| Compound | Symmetry | System | Theory | Remark | Result | observed |
|---|---|---|---|---|---|---|
| tetragonal PtAu₄Zn₄ | I4/mmm | - | PBEsol | - | density of states within about 0.2 eV of the Fermi level 0.339 states/eV per atom | - |
| orthorhombic titanium (Ti) | Cccm | - | r2SCAN+SOC | - | density of states within about 0.2 eV of the Fermi level 1.942 states/eV per atom | - |
| orthorhombic Ti₂MnPt₂CoAl₂ | C222 | C222 order | r2SCAN | doubtful | volume 13.8 Å³ per atom | - |
| VNb3C2N2 | P3m1 | - | PBEsol | - | calculated band gap 0.00 eV | - |
| tetragonal Fe₆RuGe | P4/mmm | - | r2SCAN | - | net moment 2.04 μB per atom | - |
| hexagonal InPbSb | P6₃mc | +1.5% biaxial strain in the (0001) plane | HSE06 | doubtful | density of states within about 0.2 eV of the Fermi level 0.276 states/eV per atom | - |
| P4Se2S3 | C2/c | on the lattice of As4Se2S3 | HSE06+D3(BJ) | doubtful | extinction coefficient at 589 nm 0.335 | - |
| cubic ScRuCuSn | F4̄3m | on the lattice of ScCoCuSn | PET-OMat-S (machine-learned potential) | - | bulk modulus 170 GPa | - |
| monoclinic PbHg₃Te₄ | Cm | - | PBEsol | doubtful: a label or description may not fit the structure that was computed | density of states within about 0.4 eV of the Fermi level 0.240 states/eV per atom; energy relative to the Amm2 order -0.047 meV/atom | - |
| monoclinic C₇H₈N₄Se | P2₁ | - | rVV10 | - | mean electron mass 5.60 electron masses | - |
| hexagonal Pd₃Co | P6₃/mmc | - | rMS-RPBEl | - | density of states within about 0.2 eV of the Fermi level 1.128 states/eV per atom; spin polarisation near the Fermi level -67.22 %; largest spin moment on one atom 2.268 μB | Pd3Co (phase not stated): ordered moment 1.92 μB (for Co, neutron diffraction) |
| monoclinic Sc₄SbTe₃S | Cm | - | GAM | doubtful: it includes the strain energy of another functional's geometry | energy of formation -0.76 eV per atom | - |